Computed values

Mn2NiPtS4O16 [C2/m]; r2SCAN (remark: doubtful: it includes the strain energy of another functional's geometry); alloy formation enthalpy from the P-3m1 parent compounds MnNiS<sub>2</sub>O<sub>8</sub> and MnPtS<sub>2</sub>O<sub>8</sub>: 9.852 meV/atom